Crystal & Space group & System & Method & Remark & Surface energy per unit area [J/m^2] \\
\hline
monoclinic BaCs2SiO4 & P21/c, monoclinic & (10-2) surface plane & DFT (r2SCAN) & - & 0.43 \\
monoclinic ReSc4Lu2N8 & C2/m, monoclinic & (110) surface plane & DFT (r2SCAN) & - & 1.07 \\
hexagonal Be7Os5Sm6 & P63/mcm, hexagonal & (11-20) surface plane & DFT (r2SCAN) & - & 1.20 \\
orthorhombic SnP2N4 & Cmm2, orthorhombic & (100) surface plane & r2SCAN+rVV10 & - & 1.51 \\
AgCu2VTe4 & P-42m & (001) surface & r2SCAN+rVV10 & - & 0.48 \\
orthorhombic NbTaN3 & Pmmn, orthorhombic & (013) surface plane & DFT (r2SCAN) & - & 1.81 \\
orthorhombic Ru2Ba3O9 & Cmcm, orthorhombic & (110) surface plane & DFT (r2SCAN) & - & 0.44 \\
monoclinic Ga15CdAs15Po & Cm, monoclinic & (100) surface plane & DFT (r2SCAN) & - & 0.53 \\
Ca2Bi2O7 & Imma & (010) surface & DFT (r2SCAN) & perhaps lowered by a distortion & 1.20 \\
cubic Ni4ScGe & F-43m, cubic & (111) surface plane, nonmagnetic calculation & DFT (r2SCAN) & - & 1.56 \\
ThO(CO3) & Pmma & (110) surface & r2SCAN+rVV10 & - & 0.72 \\
Ti3Os4Ge & Im-3m & (110) surface & DFT (r2SCAN) & - & 2.77 \\
tetragonal MgLaNTe & P4/nmm, tetragonal & (001) surface plane & r2SCAN+rVV10 & - & 0.27 \\
orthorhombic MoO3 & Pnma, orthorhombic & (302) surface plane & r2SCAN+U & - & 0.26 \\
trigonal Ga3IrNi2 & P-3m1, trigonal & (10-13) surface plane, nonmagnetic calculation & DFT (r2SCAN) & - & 1.18 \\
ordered inverse spinel MnMg2O4 & - & (001) surface plane & DFT (r2SCAN) & - & 1.42 \\